Q: What does diffusion Monte Carlo on cohesion (with LDA's fixed nodes) give for BaF₆Kr₂ (C2/m, no. 12)?
A: The DMC cohesive energy is 2.05 eV/atom.

Task: estimate the diffusion Monte Carlo on cohesion (with LDA's fixed nodes) result for Be₂₃N₂₂Si₅ (Pm, no. 6).
Answer: DMC cohesive energy 5.38 eV/atom

Task: estimate the diffusion Monte Carlo on cohesion (with LDA's fixed nodes) result for 3C-CSi.
Answer: DMC cohesive energy 6.47 eV/atom
When it is measured, the cohesive energy is 1227 kJ/mol, or 6.359 eV per atom (β, 0 K, from formation enthalpies).

Task: estimate the diffusion Monte Carlo on cohesion (with LDA's fixed nodes) result for zincblende BeTe.
Answer: DMC cohesive energy 3.39 eV/atom
As measured, it has a cohesive energy of 661 kJ/mol (heats of formation).